1. rearranged a-Si$_3$N$_4$ + F + NH system, one impact of a neutral 50 eV Ar atom, off-normal angle 30°, line of incidence missing N at 1.0 Å below the top by 0.63 Å and H at 0.8 Å below the top by 1.27 Å, substrate at 0 K: r2SCAN molecular dynamics (remark: the slab is thin for this impact; one trajectory, not a mean; a learned potential made the glass) final kinetic energy of the remaining atoms after 315 fs 7.63 eV, potential energy change at the end of the simulation (315 fs) 18.18 eV, dissipated energy E$_{diss}$ from damping that mimics the surrounding solid (end of run, 315 fs) 22.01 eV